| Formula | Symmetry | Case | Theory | Remark | Result |
|---|---|---|---|---|---|
| clean Cu(110) | - | ordered monolayer of the phosphonic acid C8H19O3P (R-PO(OH)2 → RPO3H* + ½ H2, R = octyl), 4.46 molecules/nm², 2 per cell | rev-vdW-DF2 | not checked against measurements | work function of the surface without the monolayer 4.72 eV |
| reaction Pt(CH3)2(cod)* + H* → Pt(CH3)(cod)* + CH4* on Pt(111) | - | cod: 1,5-cyclooctadiene | rev-vdW-DF2 | this method missed its lab check | E$_{act}$ vs. separately adsorbed reactants 0.82 eV |
| isolated Mo adatom on Re(0001) at an A step (square microfacet) | - | - | transition-state theory on RPBE with r2SCAN+rVV10's prefactor | the same calculation in r2SCAN+rVV10 missed its lab check on barriers | hop frequency per pathway for crossing the descending step at 25 °C 5.9e-06 s⁻¹; hop frequency per pathway for crossing the descending step at 100 °C 0.022 s⁻¹; hop frequency per pathway for crossing the descending step at 250 °C 260 s⁻¹; hop frequency per pathway for crossing the descending step at 400 °C 48000 s⁻¹ |
| LaF$_{3}$(0001) | - | ligand transfer F* + BCl3 → Cl* + BFCl2, which hands Cl to a top La atom (originally bonded to 9 F; already with 1 Cl in place of as many F), A = 1.33 nm² per surface cell | ωB97M-V//r2SCAN+rVV10 | not checked against measurements | E$_{ads}$ of the reactant prior to reaction (more negative = stronger binding) -1.34 eV |
| InGaZnO$_{4}$ (space group R3m) doped with 1.4×10²¹ cm⁻³ Nb on 11.1% of the In sites | - | crystal with Ga and Zn in separate layers, periodic array of neutral dopants, at the undoped r2SCAN lattice, second-lowest competing form, site symmetry m | r2SCAN | not checked against measurements | energy relative to the preferred form with site symmetry m 0.11 eV; average Nb nearest-neighbor distance 2.106 angstrom; d$_{min}$(Nb–NN) 2.046 angstrom; d$_{max}$(Nb–NN) 2.147 angstrom; off-centre displacement of niobium 0.22 angstrom; total magnetic moment per dopant 1.02 μ_B |
| beta-Si3N4 | P63/m | Hg on Si's site, charge -1, spin 1/2, about Cs symmetry, nucleus: Si with 4 N at 1.69 to 1.73 Å, 1.69 Å from the atom with the most spin | r2SCAN on HSE06 geometries | the isotropic part lacks core polarization | ²⁹Si Fermi contact term 12.2 MHz; ²⁹Si dipolar hyperfine coupling T (A∥ = a$_{iso}$ + 2T) -1.96 MHz |
| Mo in fcc Rh: grain-boundary diffusion, Σ9 (221)[1$\bar{1}$0] symmetric tilt | - | - | PBEsol | the same calculation in r2SCAN missed its lab check | energy penalty for substitutional occupancy by Mo relative to its most stable state there 0.00 eV; energy of substitutional Mo paired with an Rh-site vacancy, relative to the lowest-energy Mo state there 1.60 eV; ΔE$_{int}$ for Mo (interstitial or interstitialcy, relative to the most stable Mo state there) 2.25 eV |
| single Mo adatom on a coherently strained Pd bilayer on a substrate of W(110) | - | - | r2SCAN+rVV10 | this method missed its lab check on metal adatoms; the adatom is metastable, as it's lower once it enters or rearranges the surface; the added element's arrangement is assumed | adsorption energy relative to the free atom (negative = bound) -4.119 eV |
| H_i near the SiO$_{2}$/GaN(1$\bar{1}$00) interface | - | within amorphous SiO$_{2}$, 3.5 Å off interface 2, attached to 1 O in charge state q = +1, to 1 Si in charge state q = -1 | TASK | one site in one model; shallow levels aren't counted; its depth differs with its charge | charge state with minimum formation energy at the GaN VBM 1 e; stable charge state for the Fermi level at the GaN conduction band minimum -1 e |
| the aqueous cleavage of the Si-Ge bond of SiH(OH)2-GeH3 (a cluster model of SiGe) by water (helped by H3PO4) | - | 3 further explicit waters, etchant at 1 mol/L, associative path | r2SCAN-D4/SMD//B3LYP-D4 | this method missed its lab check | G(reactant complex) − G(separated reactants) at 25 °C 15.0 kJ mol⁻¹; G(first intermediate, adduct) − G(separated reactants) at 25 °C 66.3 kJ mol⁻¹; free energy of the second transition state (Si–Ge bond breaking) relative to the isolated reactants at 25 °C 76.4 kJ mol⁻¹; Gibbs free energy of the second intermediate (bond cleaved, new group on the central atom) relative to the separated reactants at 25 °C 49.3 kJ mol⁻¹; ΔG(separated reactants → product complex) at 25 °C -78.0 kJ mol⁻¹ |
| LaAlO$_{3}$ glass | - | one H2 molecule, at one cell's bottleneck, in a ring of 1 Al, 3 La and 4 O atoms, centred 1.83 Å from the nearest atom of the undisturbed glass, closest contact H to O 1.89 Å | r2SCAN on r2SCAN+rVV10 geometries | not checked against measurements; a learned potential made the glass; for the intact gas, which may also react with the glass; a lower path may be missing; a structure isn't fully relaxed | bottleneck energy of the easiest diffusion path through the glass, relative to the most stable site 1.36 eV |
| ordered Hf$_{0.5}$Zr$_{0.5}$O$_{2}$ | Pc, monoclinic | strontium-scandium pair (Sr$_\text{Hf}$–Sc$_\text{Hf}$), polar o-phase, (001) planes stacked Hf/Zr/Hf/Zr, q = -1 | r2SCAN | such values missed their lab check | initial-state O 1s BE shift vs. pristine bulk (one atom at 4.2 Å from the defect center, lower-valued of 2 distinct environments there) -0.62 eV; O 1s BE shift vs. defect-free bulk in the initial-state approximation (single atom 4.2 Å from the defect centre, higher-valued of 2 environments at this distance) -0.49 eV |